{"formula": "OH-terminated amorphous InGaZnO4 (6.9 OH nm⁻²)", "case": "those unreacted O-H bonds that were held in place (2 per cell) around the step O-SiH2(NEt2)* + H2O → O-SiH2(OH)* + HNEt2 (earlier: SiH2(NEt2)2 binds at O-H and loses NEt2 as HNEt2), 1.2 nm² cell", "xc": "finite-field PBEsol", "remark": "not checked against measurements; one small patch, and a learned potential made the glass; the product may have lower forms; each bond is taken as a local mode", "total stretching-mode intensity IIR after the reaction step (surface-normal field) [km/mol]": 23}
{"formula": "low-cristobalite SiO2(101) (single-silanol coverage: 4.9 nm⁻²)", "case": "those unreacted O-H bonds that were held in place (5 per cell) around the step O-H* + Si(nPr)Cl3 → O-SiCl3* + C3H8, 1.6 nm² cell", "xc": "finite-field PBEsol", "remark": "not checked against measurements; each bond is taken as a local mode", "total integrated IR intensity of their stretching bands before the step (out-of-plane polarization) [km/mol]": 35}
{"formula": "hydroxylated (-111) surface of monoclinic HfO2 with 2.3 terminal OH/nm² and 2.3 bridging OH/nm²", "case": "those unreacted O-H bonds that were held in place (4 per cell) around the step O-H* + AlEt3 → O-AlEt2* + C2H6, 1.3 nm² cell", "xc": "finite-field PBEsol", "remark": "not checked against measurements; each bond is taken as a local mode", "total integrated IR intensity of their stretching bands before the step (out-of-plane polarization) [km/mol]": 104}
{"formula": "OH-terminated amorphous Al2O3 (7.2 OH nm⁻²)", "case": "those unreacted O-H bonds that were held in place (7 per cell) around the step O-H* + SiMe3(NMe2) → O-SiMe3* + HNMe2, 1.1 nm² cell", "xc": "finite-field PBEsol", "remark": "not checked against measurements; one small patch, and a learned potential made the glass; each bond is taken as a local mode", "total integrated IR intensity of their stretching bands before the step (out-of-plane polarization) [km/mol]": 277}
{"formula": "hydroxylated (111) surface of bixbyite In2O3 with a bridging OH density of 3.4 nm⁻²", "case": "those unreacted O-H bonds that were held in place (4 per cell) around the step O-H* + MoO2Cl2 → O-MoO2Cl* + HCl, 1.8 nm² cell", "xc": "finite-field PBEsol", "remark": "not checked against measurements; noisy force constants; the product may have lower forms; each bond is taken as a local mode", "total stretching-mode intensity IIR after the reaction step (surface-normal field) [km/mol]": 56}
{"formula": "4H-SiC(0001) with one Si–OH bond at every outermost Si atom", "case": "those unreacted O-H bonds that were held in place (1 per cell) around the step O-H* + HfCl4 → O-HfCl3* + HCl, 1.0 nm² cell", "xc": "finite-field PBEsol", "remark": "not checked against measurements; an idealized termination; each bond is taken as a local mode", "total integrated IR intensity of their stretching bands before the step (out-of-plane polarization) [km/mol]": 7}
{"formula": "Si(100)-2×1 saturated with one NH2 and one H per dimer (NH2 groups aligned on one side of the row)", "case": "those unreacted Si-H bonds that were held in place (1 per cell) around the step N-H* + HfCl4 → N-HfCl3* + HCl, 1.2 nm² cell", "xc": "finite-field PBEsol", "remark": "not checked against measurements; each bond is taken as a local mode", "total integrated IR intensity of their stretching bands before the step (out-of-plane polarization) [km/mol]": 17}